Simulation summary

O vacancy near the interface of SiO2 on Si0.75Ge0.25(001) at the in-plane lattice constant of Si, 0.2 Å from the interface 2 plane, in Si0.75Ge0.25, coordinated to 2 Si
functional: r²SCAN
remark: one site in one model; shallow levels aren't counted
charge state stable throughout the band gap of Si0.75Ge0.25: 0.00 e